Computed values

Q: What does GAM give for BaYPb [I4/mmm]?
A: The formation enthalpy is -0.2 eV atom⁻¹.

Q: What does DD-r2SCANH give for CsYMnCl₆ [No. 149]?
A: The largest atomic spin magnetic moment is 4.644 μB.

Q: What does OFR2 give for LaZrN2 [R-3m] (remark: doubtful: it includes the strain energy of another functional's geometry)?
A: The formation enthalpy is -1.8 eV atom⁻¹.

Task: estimate the GGA-PBEsol result for Al2PoTe2 [Imm2].
Answer: bulk elastic modulus 27 GPa

Task: estimate the vdW-DF-C09 result for Na2H16SO12 [P-1] (+2.25% biaxial strain in the (001) plane, other dimensions held).
Answer: me* 0.53 m0

Task: estimate the r²SCAN result for LaNiCuSi₂ [No. 129] (+1% biaxial strain parallel to (001)).
Answer: electronic density of states near the Fermi level (within about 0.2 eV) 0.379 states/eV per atom, energy relative to the unstrained structure 1.909 meV atom⁻¹ and average in-plane stress (σxx + σyy)/2 (tensile > 0) 1.861 GPa

Task: estimate the HSEsol result for PuSe [No. 221].
Answer: calculated band gap Eg 0.0 eV

Task: estimate the GLLB-SC result for ordered Ge₀.₁₂₅Si₀.₈₇₅ [No. 121].
Answer: calculated band gap Eg 0.9 eV

Q: What does PET-OMat-S (machine-learned potential) give for NbMoSiC₃ [No. 156] (remark: without LO-TO splitting)?
A: The maximum zone-center phonon frequency (no LO-TO splitting) is 823 cm^-1.

Task: estimate the r²SCAN result for Zr₂Nb₂CN [No. 156].
Answer: average volume per atom 15 Å^3/atom

Q: What does LDA give for Na₂TlNbO₄ [No. 121] (+2% biaxial strain parallel to (110))?
A: The average volume per atom is 16 Å^3/atom.

Q: What does TPSSh give for In₂AlP₂As [No. 8]?
A: The calculated band gap Eg is 1.6 eV.